crystal  symmetry  system  experimental value  method  formation energy [eV per atom]
orthorhombic Pb2LaCl2F5  Imm2  -  -  r²SCANh  -2.98
orthorhombic ferric oxyhydroxide (FeO(OH))  Pmn2_1  -  FeO(OH) (phase not stated): formation enthalpy = -545.59 kJ/mol, or -1.4137 eV/atom (298 K)  r²SCAN+U  -1.47
monoclinic Na4CuGa5O10  C2/m  no spin  -  r2SCAN meta-GGA  -1.88
monoclinic ordered W0.5Mo0.5S2  Pm  -  -  r²SCAN+rVV10  -0.95
orthorhombic MnPt3O6  Cmmm  -  -  r2SCAN meta-GGA  -0.94
trigonal La2Au7Sb3  P321  -  -  DFT (PBE)  -0.47
orthorhombic Mn2NbN3  Cmc2_1  -  -  r2SCAN meta-GGA  -0.82
tetragonal Al2SnTe4  I4  -  -  r²SCAN+rVV10  -0.42
triclinic ordered PbGe0.5Si0.5O3  P-1  -  -  r2SCAN meta-GGA  -1.92
orthorhombic MnThF6  Cmmm  -  -  r2SCAN meta-GGA  -3.80
monoclinic SrLaCuH6  Cm  -  -  r²SCANh  -0.55
orthorhombic ScCoBe  Cmcm  -  -  r2SCAN meta-GGA  -0.23